Computed values

Within r2SCAN, a neutral Ti-on-Ir antisite in TiIr2In (space group P4/mmm) (32-atom cell) is found to have a mean density of states in a window of roughly ±0.4 eV centred on EF of 0.480 states/eV per atom.
Within PBEsol, LaYAu8Ag4 (space group P4/mmm) is found to have a V/N of 19.1 A^3/atom.